Calculated properties

Crystal & Space group & Case & Theory & Remark & Result \\
\hline
the gas-phase ligand exchange Rh(Me-amd)(CO)2 + BH3 → RhH(CO)2 + BH2N(C(CH3)(NCH3))(CH3) & - & Me-amd: N,N'-dimethylacetamidinate & transition-state theory with Eckart tunneling on PBE0-D3(BJ)//ωB97X-D3(BJ) & not checked against measurements; in ωB97M-V at 300 °C it's limited by collisions, so only an upper bound; overstated, as the saddle lies below the reactants; the pair may be trapped as a complex & log10 of the rate constant in cm³ molecule⁻¹ s⁻¹ (100 °C, high-pressure limit) -9.2; log10 of the rate constant in cm³ molecule⁻¹ s⁻¹ (200 °C, high-pressure limit) -9.2; log10 of the rate constant in cm³ molecule⁻¹ s⁻¹ (300 °C, high-pressure limit) -9.1; log10 of the rate constant in cm³ molecule⁻¹ s⁻¹ (400 °C, high-pressure limit) -9.1 \\
the reaction MoO2Cl2(g) + CH3OH(g) → Mo(s) + CO2(g) + 2 HCl(g) + H2O(g) & - & - & ωB97M(2) with measured sublimation enthalpies & the same calculation in ωB97M-V missed its lab check & reaction enthalpy at 298 K 0.33 eV \\
β-Si3N4(0001) with NH2 and NH coverages of 6.0 and 6.0 nm⁻² & - & etch step (*N)2(*NH)SiBr + HF(g) → (*N)2SiBrF···*NH2 (HF adding across the Si-N back bond (to *NH)), 1.50 nm² cell & r2SCAN+rVV10 & - & zero-point correction to the activation barrier (from the adsorbed state) 0.03 eV; zero-point correction to the transition-state energy (relative to the separated reactants) 0.08 eV; zero-point correction to the adsorption energy before reaction 0.05 eV \\
solid Ni(C10H20N3S2)2 (C10H20N3S2 has SMILES CCN(CC)C(=S)N=C([S-])N(CC)CC) & - & molecular crystal, space group P-1, 2 formula units per primitive cell & rev-vdW-DF2 & - & density 1.345 g/cm³; lowest optical phonon wavenumber at Γ 23 cm-1 \\
Mo_Si in CoSi(100) (Co/Si-terminated, site depth 4.4 Å) & - & - & BEEF-vdW on rescaled rev-vdW-DF2 geometries & the same calculation in rev-vdW-DF2 missed its lab check on pure metals; the clean slab may be magnetic & substitution energy (Mo taken from solid Mo, Si returned to solid Si) 2.07 eV \\
bare ruthenium(0001) & - & reaction HfCl4 → HfCl3* + Cl* at a full inhibitor layer of methanethiol (bound by MeSH → CH3S* + ½ H2; 6.3 per nm²), 1.57 nm² cell & optB88-vdW//r2SCAN+rVV10 & not checked against measurements & reaction energy (from the separated reactants to the adsorbed products) -0.56 eV \\
a-InGaZnO (In:Ga:Zn = 1:1:2) & - & O atom (bonded to 1 Ga and 3 Zn; 3.96 Å from the defect) at interstitial H (charge +1; as a hydroxyl; nearest metals Ga at 2.3 Å, Zn at 2.4 Å, Zn at 2.5 Å, Zn at 2.6 Å and In at 3.1 Å) & HSE06 on r2SCAN geometries & such values missed their lab check; a learned potential made the glass & quadrupole coupling C_Q of ¹⁷O 1.17 MHz \\
antipolar orthorhombic ZrO2 (Pbca) with 6.25 cat.% Gd, 3.12 cat.% Ge and charge-compensating oxygen vacancies (1.56% of O sites) & - & stress-free, one quasi-random Zr29Gd2GeO63 cell & DFT-PBEsol & not checked against measurements & energy relative to the polar Pca21 phase -5.5 meV per formula unit \\
antipolar o-ZrO2 (100) film (Pbca, freestanding, 2 cation layers thick) & - & indexed on a 10.1 × 5.3 × 5.1 Å cell, bare & one-shot HSE06 on r2SCAN+rVV10 orbitals and geometries & this method missed its lab check; the k-mesh can miss a band edge & ionisation energy (from the bulk band edge, mean of both faces) 8.05 eV \\
disordered RuO2 layer on Ru(0001), with 3.8 OH per nm² (a model of ruthenium's native oxide) & - & reaction Hf(NMe2)4 → C8H23HfN4* + H* (by C-H scission; Hf(NMe2)4 = tetrakis(dimethylamido)hafnium), 1.57 nm² cell & r2SCAN+rVV10 & one patch of a glass that a learned potential made & C-H distance at the transition state (a bond that the reaction breaks) 1.62 Å; lower bound on the transition state's imaginary frequency 224 cm-1 \\
bare α-Al2O3(0001) & - & Cl atom (bonded to Ta; Cl-Ta 2.44 Å) of intact adsorbed TaCl5, coverage 0.73 per nm² & PBEsol ΔSCF on r2SCAN+rVV10 geometries & not checked against measurements & core-level Cl 2p3/2 binding-energy shift (relative to Cl bonded to Ta in gaseous TaCl5, 2.27 Å from its heavy neighbour) -3.29 eV \\
gas-phase ligand exchange Pt(MeCp)(CH3)3 + Al(CH3)2Cl → Pt(MeCp)(CH3)2Cl + Al(CH3)3 & - & - & transition-state theory with Eckart tunneling on PBE0-D3(BJ)//ωB97X-D3(BJ) & not checked against measurements & log10 of the rate constant in cm³ molecule⁻¹ s⁻¹ (100 °C, high-pressure limit) -27.1; log10 of the rate constant in cm³ molecule⁻¹ s⁻¹ (200 °C, high-pressure limit) -24.8; log10 of the rate constant in cm³ molecule⁻¹ s⁻¹ (300 °C, high-pressure limit) -23.2; log10 of the rate constant in cm³ molecule⁻¹ s⁻¹ (400 °C, high-pressure limit) -22.1 \\
β-ZrSi & Cmcm & r2SCAN structure, axes c < a < b & HSE06 + Boltzmann transport with a constant relaxation time & the same calculation in r2SCAN missed its lab check on Hall coefficients for a constant mean free path; a component's sign depends on the scattering that is assumed & ordinary weak-field Hall coefficient at 295 K (negative if electron-like) (field along a) -11.5 ×10⁻¹⁰ m³/C; ordinary weak-field Hall coefficient at 295 K (negative if electron-like) (field along b) -2.01 ×10⁻¹⁰ m³/C; ordinary weak-field Hall coefficient at 295 K (negative if electron-like) (field along c) -22.0 ×10⁻¹⁰ m³/C; ordinary weak-field Hall coefficient at 295 K (negative if electron-like) (averaged over directions) -11.8 ×10⁻¹⁰ m³/C \\
wurtzite AlN with Sr on 4.17% of the cation sites and Si on 4.17% of the cation sites & - & stress-free, one quasi-random Al44Sr2Si2N48 cell & r2SCAN+rVV10 & not checked against measurements & lattice constant a 3.129 Å; lattice constant c 5.018 Å \\
H at the coincidence interface of Ru(0001) with O-terminated α-quartz SiO2(0001) & - & one solute atom per 0.82 nm², matched at 13:4 surface cells, rotated by 13.9°, SiO2 strained by -0.9% and -0.9% & RPBE & the same calculation in r2SCAN missed its lab check; an idealized interface, with no sites tried inside the SiO2; the fracture surfaces are metastable; the bare oxygen-rich face may have a lower form & Rice-Wang change in the work of separation per solute atom (negative if embrittling) (solute on the Ru fracture surface) -0.28 eV \\
F on O's site in amorphous Ga-Zn oxide (Ga:Zn = 1:5) & - & at an O site originally bonded to Ga at 1.80 Å, Zn at 1.89 Å, Zn at 1.98 Å & HSE06 (relaxed in HSE06) & a learned potential made the glass; not checked against measurements; one site in one model; the ion has left its site, so it's more like an interstitial near a neutral vacancy & transition level below conduction band (+1/-1) -0.76 eV \\